First-principles data

When the reaction O-H* + FeCp2 → O-Fe(C5H5)* + CpH (first ligand exchange) on m-HfO2(-111) surface with mixed hydroxylation, 2.3 bridging and 2.3 terminal OH per nm² (surface supercell of 1.31 nm²) is calculated with r2SCAN+rVV10, the ZPE contribution to the adsorption energy of the precursor state before reaction is 0.01 eV and the ZPE(separated products) − ZPE(separated reactants) is -0.09 eV.